Computed values

Ge4SSe3 [No. 6], I-on-S substitution (I_S) (site 1 of 2), 1/4 substitution
functional: rVV10
substitution energy: 0.88 eV

YZr2N3 [I4/mmm], C substituting for N (next to 1 Y and 5 Zr), 1 in 15
functional: r2SCAN
substitution energy: 1.48 eV

B3P2Sb [No. 156], Si-on-P substitution (Si_P) (site 4 of 4), 1/16 substitution
functional: SevenNet-l3i5 (machine-learned potential)
substitution energy: 0.88 eV

magnesium tetraboride [No. 62], Sc-on-Mg substitution (Sc_Mg), 1/8 substitution
functional: PET-OMAD-S (machine-learned potential)
substitution energy: -1.52 eV

Ni2AgIn [No. 187], Cu-on-Ag substitution (Cu_Ag) (site 2 of 3), 1/9 substitution
functional: LDA
remark: doubtful: it includes the strain energy of another functional's geometry
substitution energy: 0.18 eV

ScHfRuCo [No. 99], Zr-on-Hf substitution (Zr_Hf), 1/8 substitution
functional: PBEsol
substitution energy: 0.22 eV

Y4BiAs2Se [No. 10], Ta-on-Y substitution (Ta_Y) (next to 3 As, 2 Bi and 1 Se), 1/16 substitution
functional: rev-vdW-DF2
remark: doubtful: it includes the strain energy of another functional's geometry
substitution energy: 3.68 eV

PbAt2 [No. 12], Br-on-At substitution (Br_At), 1/24 substitution
functional: rVV10
substitution energy: -0.67 eV

dipalladium silicide [No. 157], Ni-on-Pd substitution (Ni_Pd) (4-fold site), 1/18 substitution
functional: PBEsol
substitution energy: 0.27 eV

ZrAg5 [No. 12], Cu-on-Ag substitution (Cu_Ag) (next to 12 Ag), 1/30 substitution
functional: PET-OMAD-S (machine-learned potential)
substitution energy: 0.36 eV

BaRh3Ge2 [Imma], Ga substituting for Ge, 1 in 12
functional: HSE06
substitution energy: 0.26 eV

Zr2TiSn2Se10 [No. 156], Al-on-Sn substitution (Al_Sn) (site 1 of 2), 1/6 substitution
functional: rVV10
substitution energy: -0.71 eV